| compound | symmetry | theory | result |
|---|---|---|---|
| monoclinic silver neptunium bromide (AgNpBr4) | P2/m, #10 | r2SCAN+rVV10 | volume 31 Å^3/atom |
| Fr2HgF4 | I4/mmm | hybrid DFT (HSE06) | theoretical band-gap energy 3.7 eV |
| Co3B7O13Br | F222 | r2SCAN+U | per-atom electron population of the occupied Co(3d) states 7.2; barycentre of the filled part of the Co 3d band referenced to the valence band edge Ev -2.48 eV; per-atom electron population of the occupied B(2p) states 1.1; barycentre of the filled part of the B 2p band referenced to the valence band edge Ev -6.05 eV; per-atom electron population of the occupied O(2p) states 5.0; barycentre of the filled part of the O 2p band referenced to the valence band edge Ev -3.88 eV |
| Rh2In2Ga | Immm | DFT (r2SCAN) | spectral reflectance R(λ) at 450 nm 37 %; spectral reflectance R(λ) at 550 nm 44 %; spectral reflectance R(λ) at 633 nm 52 %; spectral reflectance R(λ) at 650 nm 53 % |
| orthorhombic rubidium copper scandium selenide (RbCuScSe3) | Cmcm, #63 | r2SCAN+rVV10 | mean imaginary part of the interband dielectric function from 800 to 2500 nm 5.8 |
| rhombohedral potassium bismuth copper fluoride (K2BiCu3F12) | R-3m, #166 | DFT (r2SCAN) | total magnetic moment per atom 0.2 μB per atom |
| Cs3VF6 | P21/c | r2SCAN+U | opposite-spin valence band edge below the VBM 3.46 eV; E_CBM(opposite spin) − E_CBM 1.22 eV |
| tetragonal lanthanum manganese cobalt carbide (LaMnCoC2) | I-4m2, #119 | DFT (r2SCAN) | average net Bader charge per La atom 1.52 e; average net Bader charge per Mn atom 0.90 e; average net Bader charge per Co atom 0.33 e; average net Bader charge per C atom -1.38 e |
| tetragonal YNiBN | P4/nmm, #129 | DFT (r2SCAN) | zz component of the Y electric-field-gradient tensor in its principal axis system -2.92 ×10²¹ V/m²; EFG asymmetry parameter η at the Y site 0.00; zz component of the B electric-field-gradient tensor in its principal axis system -1.43 ×10²¹ V/m²; EFG asymmetry parameter η at the B site 0.00; absolute value of eQV_zz/h at the boron nucleus 1.40 MHz; maximum boron nuclear quadrupole resonance (NQR) frequency 0.700 MHz |
| orthorhombic La4AsN2 | Cmcm, #63 | DFT (r2SCAN) | enthalpy of formation -1.4 eV atom⁻¹ |
| trigonal rubidium scandium tungsten oxide (RbScW2O8) | P-3m1, #164 | DFT (r2SCAN) | me* (DOS) 2.4 m0; electron effective density of states (Nc) at room temperature 9.3e+19 cm⁻³; energy of the next conduction band above the lowest one 0.00 eV; hole mass 3.2 m0; effective hole mass for density of states calculations 8.6 m0; effective density of states in the valence band at room temperature 6.4e+20 cm⁻³ |
| hexagonal yttrium iridium gallium germanide (Y3IrGa3Ge2) | P-62m, #189 | DFT (r2SCAN) | DOS at EF with SOC 0.23 per eV per atom |
| GdAg2FeO4 | P-3m1 | r2SCAN+U | closest Ag–O contact distance 2.07 Å; closest Fe–O contact distance 2.12 Å; closest Gd–O contact distance 2.26 Å |
| tetragonal rhodium zinc tin boride (Rh5Zn2SnB2) | P4/mbm, #127 | DFT (r2SCAN) | closest Rh–B contact distance 2.13 Å; closest Rh–Sn contact distance 2.65 Å; closest Zn–B contact distance 2.71 Å |
| monoclinic VW3Mo6 intermetallic | P21/m, #11 | DFT (r2SCAN) | enthalpy of formation 0.0 eV atom⁻¹ |
| tetragonal strontium silver gold arsenide (Sr2AgAu3As4) | P-4m2, #115 | DFT (r2SCAN) | Sr 4d projected DOS at the Fermi level (states/eV per Sr atom) 0.17; Ag 4d projected DOS at the Fermi level (states/eV per Ag atom) 0.11; Au 5d projected DOS at the Fermi level (states/eV per Au atom) 0.18; As 4s projected DOS at the Fermi level (states/eV per As atom) 0.026; As 4p projected DOS at the Fermi level (states/eV per As atom) 0.57 |
| tetragonal yttrium nickel phosphide (YNi4P2) | P42/mnm, #136 | DFT (r2SCAN) | spectral reflectance R(λ) at 450 nm 40 %; spectral reflectance R(λ) at 550 nm 47 %; spectral reflectance R(λ) at 633 nm 53 %; spectral reflectance R(λ) at 650 nm 54 % |
| monoclinic CuSiF6·4H2O | P21/c, #14 | r2SCAN+rVV10 | separation of the two highest valence bands in the VBM spin channel 0.00 eV; energy separation between the spin-up and spin-down valence-band maxima 0.46 eV |
| tetragonal Eu4Cd2TlPb intermetallic | P4/mmm, #123 | DFT (r2SCAN) | per-atom electron population of the occupied Tl(6s) states 1.3; centroid of the occupied Tl 6s PDOS (EF = 0) -6.68 eV; per-atom electron population of the occupied Tl(6p) states 2.4; centroid of the occupied Tl 6p PDOS (EF = 0) -1.29 eV; per-atom electron population of the occupied Pb(6s) states 1.5; centroid of the occupied Pb 6s PDOS (EF = 0) -8.51 eV |
| hexagonal tantalum niobium selenide (TaNbSe4) | P-6m2, #187 | r2SCAN+rVV10 | mean atoms-in-molecules (AIM) basin volume for Ta 14.0 Å^3; mean atoms-in-molecules (AIM) basin volume for Nb 13.9 Å^3; mean atoms-in-molecules (AIM) basin volume for Se 26.8 Å^3 |
| monoclinic Ni5(Se2O5)2(HSeO3)2Cl4 | C2/c, #15 | hybrid DFT (HSE06) | largest absolute integrated magnetization in any Ni atomic sphere 1.72 Bohr magnetons |
| Y2Mg3Ga4 | Cmce | DFT (r2SCAN) | Drude plasma frequency 3.34 eV; vF,rms 4.62 ×10⁵ m/s; ρ0 × λ 21.8 ×10⁻¹⁶ Ω m²; lowest free-carrier plasma energy 2.60 eV; largest principal plasma frequency 3.78 eV; product of bulk resistivity and mean free path (ρ0λ) along the optimal axis 16.8 ×10⁻¹⁶ Ω m² |
| rhombohedral Ca2La3Sb3O14 | R-3m, #166 | DFT (r2SCAN) | bulk-to-shear modulus ratio 1.82; longitudinal sound velocity 6.71 km/s; shear sound velocity 3.78 km/s; average sound speed v_avg 4.21 km/s; Debye characteristic temperature 521 K; minimum phonon thermal conductivity 1.4 W m-1 K-1 |
| tetragonal yttrium platinum telluride (Y5PtTe4) | I4/mmm, #139 | r2SCAN+rVV10 | elastic stiffness constant C11 110 GPa; elastic stiffness constant C12 66.9 GPa; elastic stiffness constant C13 38.7 GPa; elastic stiffness constant C33 117 GPa; elastic stiffness constant C44 27.0 GPa; elastic stiffness constant C66 79.8 GPa |
| cubic Ra2MgTeO6 | Fm-3m, #225 | r2SCAN shifted to the HSE06 gap | long-wavelength index of refraction 1.93; optical dielectric constant 3.74; real refractive index (589 nm) 1.97; constringence 39; direct absorption onset at α = 1 μm⁻¹ 3.90 eV; theoretical energy difference ΔE (absorption onset minus band gap) 0.34 eV |
| LiNb7O12 | P21/c | DFT (r2SCAN) | enthalpy of formation -2.6 eV atom⁻¹ |
| GdCl4 | C2/m | r2SCAN+rVV10 | total magnetic moment per atom 0.0 μB per atom |
| orthorhombic tungsten chromium boride (WCr3B2) | Fmm2, #42 | DFT (r2SCAN) | max. atomic-sphere spin moment ms 1.06 Bohr magnetons; mean spin splitting ⟨ΔEs⟩ of the filled bands (topmost 1 eV) 0.032 eV; avg. spin splitting (CBM to CBM + 1 eV) 0.037 eV; stabilization energy of the best altermagnetic state over the best competing magnetic state -4.9 meV per magnetic atom |
| cubic Ag2SO4 | Fd-3m, #227 | DFT (r2SCAN) | maximum oxygen nuclear quadrupole resonance (NQR) frequency 2.80 MHz |
| monoclinic protactinium neptunium plutonium sulfide (PaNpPu2S4) | P2/m, #10 | DFT (r2SCAN) | volume 22 Å^3/atom |
| La3CoO7 | Cmcm | r2SCAN+U | volume 14 Å^3/atom |
| Sm2CoGa8 | P4/mmm | DFT (r2SCAN) | absorption cross section per unit volume of a small sphere in water from 400 to 700 nm 11 μm²/μm³; absorption cross section per unit volume of a small sphere in water from 700 to 1350 nm 3.9 μm²/μm³ |